Computed values

Formula  Space group  Method  E_f [eV atom⁻¹]
cubic ordered Rb₀.₂₅Na₀.₇₅MgF₃  Im3̄m  PBE  -3.2
monoclinic ordered TiNiGe₀.₂₅Si₀.₇₅  Pm  PET-OMat-S (machine-learned potential)  -0.8